* In0.9375Al0.0625As0.3125P0.6875/ZnSe0.25Te0.75 heterojunction, pseudomorphic on InP(110): HSE06 + spin-orbit coupling (remark: this method failed a lab check: barrier for electrons) CBO (ZnSe0.25Te0.75 relative to In0.9375Al0.0625As0.3125P0.6875) 0.879 eV
* Cd0.25Zn0.75O/ZnO on ZnO(0001): HSE06 + spin-orbit coupling CBO (ZnO relative to Cd0.25Zn0.75O) 0.550 eV, theoretical bandgap of Cd0.25Zn0.75O 1.86 eV, theoretical bandgap of ZnO 2.47 eV